Calculated properties

copper (Fm-3m, #225), pair of substitutional Co and F atoms on the Cu sublattice, 108-site cell, d = 4.61 Å (sites 4.37 Å apart), no host neighbours in common; r²SCAN; shortest F-Cu distance: 2.25 Å; displacement of F off the lattice site: 0.40 Å